Computed values

Within r2SCAN, MoPtO4 (I41md) (on the lattice of MnPtO4) is found to have a lowest Γ-point phonon frequency excluding acoustic modes (imaginary reported as negative) of -125.2 1/cm.

Within PET-OMAD-S (machine-learned potential), TaP2 (P-1) is found to have a polycrystalline shear modulus in the Voigt-Reuss-Hill approximation of 101.2 GPa, a Hill-averaged Young's modulus of 251.0 GPa, a largest normal-mode wavenumber at the simulation cell's Brillouin-zone center of 420.8 1/cm, a polycrystalline Poisson's ratio ν (Hill average) of 0.240, a polycrystalline longitudinal sound velocity of 5.854 km s⁻¹ and a transverse wave speed c_T in a polycrystalline solid of 3.423 km s⁻¹.